First-principles data

Q: What does WC give for HfSi (space group P63/mmc) (remark: doubtful)?
A: The density of states within about 0.2 eV of the Fermi level is 0.292 states/eV per atom and the mean Fermi velocity is 4.891 10⁵ m/s.

Task: estimate the PBE+D3(BJ) result for the (10-10) surface of wurtzite CdSe (space group P63mc) (11.2 Å film).
Answer: theoretical smallest direct gap 1.204 eV
In the lab, bulk CdSe (P63mc) shows a band gap of 1.7 eV (300 K).